Al(001) on B-ended MgB2(0001) (aluminium diboride structure) by r2SCAN+rVV10 → work of separation 3.99 J/m², work of adhesion (at most twice the metal's surface energy) 2.39 J/m², contact angle 0 degrees, spacing 1.63 Å
SnBi2Se4 in bilayer form by r2SCAN+rVV10 (remark: this method failed a lab check: work of separation) → work of separation 0.302 J/m²
iridium(111) on Al2SiO5(001) by r2SCAN+rVV10 (remark: this method failed a lab check: a work of adhesion's change between two substrates) → work of separation 1.11 J/m², work of adhesion (at most twice the metal's surface energy) 1.11 J/m², contact angle 128 degrees
Be(0001) on ReB2(10−10) (rhenium diboride structure) by r2SCAN+rVV10 → work of separation 4.22 J/m², work of adhesion (at most twice the metal's surface energy) 3.99 J/m², contact angle 0 degrees, spacing 1.68 Å